Simulation summary

Task: estimate the PBE0-D3(BJ)//ωB97X-D3(BJ) result for the reaction SeO₂Cl₂(g) → SeO₂Cl(g) + Cl(g) (remark: not checked against measurements).
Answer: bond strength (BDE, 0 K) 1.99 eV

Q: What does rev-vdW-DF2 give for the decomposition of adsorbed CH₃C(C)CH₂ to adsorbed CH₂CC and CH₃ over the Mo/N-terminated (001) surface of β-Mo₂N?
A: The length of the breaking C-C bond at the TS is 2.06 Å, the transition-state imaginary-mode wavenumber with immobile slab atoms, sign dropped is 394 cm^-1, the q_ads(TS), net Bader charge is -1.29 e and the ZPE(TS) − ZPE(reactant state) is -0.10 eV.

Task: estimate the DFT-LDA result for boron-doped wurtzite Al₀.₆₇Sc₀.₃₃N (2.08% of cation sites) (stress-free, Al₃₁Sc₁₆BN₄₈ SQS supercell, one configuration, monodomain) (remark: the same calculation in r2SCAN+rVV10 missed its lab check).
Answer: piezoelectric tensor component d33 34.6 pm/V, piezoelectric tensor component d31 -12.4 pm/V, piezoelectric tensor component d15 -2.5 pm/V and effective piezoelectric coefficient d33,f of a clamped film along c 15.95 pm/V

Q: What does r2SCAN ΔSCF on r2SCAN+rVV10 geometries give for a surface Ni atom (bonded to 6 Al and 4 Ni, and to C of the adsorbate; 0.1 Å below the adsorbate-free surface's top heavy atom; one of 2 alike) beside intact adsorbed CH2 on NiAl(110) (clean surface) (1.08 nm⁻² coverage) (remark: its lab check passed, but had no case like this)?
A: The Fermi-referenced Ni 2p3/2 XPS binding energy calibrated to a single measured peak is 852.80 eV, the Ni 2p3/2 binding energy shift relative to the substrate peak is -0.07 eV, the Ni 2p3/2 initial-state shift vs. the substrate line is 0.05 eV and the core-hole screening contribution to the Ni 2p3/2 BE shift relative to the substrate signal is -0.12 eV.

Q: What does HSE06 on r2SCAN geometries give for an O atom (of a hydroxyl; neighbours In at 2.24 Å (which has 5 O), In at 2.25 Å (6 O), In at 2.37 Å (6 O); H at 0.993 Å; 0.99 Å from the defect) at interstitial H (charge -1; as a hydroxyl; nearest metals In at 2.6 Å, In at 2.8 Å, In at 2.9 Å, Ga at 3.0 Å and In at 3.1 Å) in amorphous In-Ga-Zn oxide (In:Ga:Zn = 2:2:1) (remark: such values missed their lab check; a learned potential made the glass; the structure isn't a minimum in HSE06; metals trap two of the electrons, and in HSE06 such forms are almost never as stable as charge +1; includes a lasting rearrangement of the glass; the sign means little, as η is near 1)?
A: The electric quadrupole coupling constant C_Q of the O-17 nucleus is 5.39 MHz and the quadrupole asymmetry parameter η is 0.86.

Q: What does r2SCAN+rVV10 give for lone Ni atom on a substrate-free pristine 1T-ZrS₂ single layer (remark: this method missed its lab check)?
A: The binding energy at the most stable site, relative to the free atom (positive = bound) is 4.50 eV, the transition-state energy for penetration relative to the free atom is -1.96 eV, the energy at the most stable site relative to bulk Ni is 0.34 eV and the saddle-point energy for Ni permeation through the sheet, relative to bulk Ni is 2.89 eV.

Q: What does r2SCAN ΔSCF on r2SCAN+rVV10 geometries give for an N atom (in N2; bonded to N, and to 3 Mo of the surface; one of 2 alike) of reacted N2O (split into N2 (on Mo) and O (on Mo)) on bare Mo(110) (coverage 0.89 per nm²) (remark: other products may be lower)?
A: The Fermi-referenced N 1s XPS binding energy calibrated to a single measured peak is 398.29 eV.

Task: estimate the rev-vdW-DF2 result for CH2CHC adsorbed on Si-terminated TiSi(210) (axes b < c < a).
Answer: net Bader charge of the adsorbate -1.47 e, work function change upon adsorption at one adsorbate per 0.97 nm² -0.11 eV and highest adsorbate normal-mode frequency (harmonic approximation) 3124 cm^-1